Computed values

We ran DFT (PBEsol) on MoHfN₂ in #194 (under 4 GPa) and found that its average volume per atom is 10.6 Å³/atom.
We ran PET-MAD-S 1.6 (machine-learned potential) on MgSnO2 in Imma (Imm2 order) and found that its average volume per atom is 17.9 Å³/atom.
We ran PET-OMAD-S (machine-learned potential) on AlNbTiC in #187 and found that its average volume per atom is 13.9 Å³/atom.
We ran DFT (PBEsol) on Ba3Hf2TiO9 in P-3m1 and found that its average volume per atom is 13.8 Å³/atom.